crystal & system & functional & remark & stable charge with the Fermi level at the VBM of Si [e] & stable charge with the Fermi level at the CBM of Si [e] \\
\hline
interstitial Ti defect in the near-interface region of model 2 of the SiO$_{2}$/Si(001) stack & 1.0 Å into the Si from interface 1, bonded to 3 O + 1 Si at charge +2, bonded to 3 O + 1 Si at charge -1 & HISS & one site in one model; shallow levels aren't counted & 1 & -1 \\
H_i near the interfaces of HfO$_{2}$ with a SiO$_{2}$ interlayer on Si(001) & 1.3 Å into the amorphous SiO2 from interface 1, the upper (001) face of Si against SiO2, bonded to 1 Si at charge +1, bonded to 1 Si at charge -1 & hybrid DFT (HSE06) & one site in one model; shallow levels aren't counted; its rebonding leaves an atom further out short of a bond & 1 & -1 \\
H interstitial near the Si(001) interface with Al$_{2}$O$_{3}$ & 3.7 Å into the Si from interface 1, the upper (001) face of Si against Al2O3, bonded to 2 Si at charge +1, bonded to 1 Si at charge -1 & DFT (r2SCAN) & one site in one model; shallow levels aren't counted; its depth differs with its charge & 1 & -1 \\
interstitial H near the interface of Si3N4 on Si(001) & 1.5 Å into the amorphous Si3N4 from interface 2, bonded to 1 N at charge +1, bonded to 1 Si at charge -1 & TASK & one site in one model; shallow levels aren't counted; its depth differs with its charge & 1 & -1 \\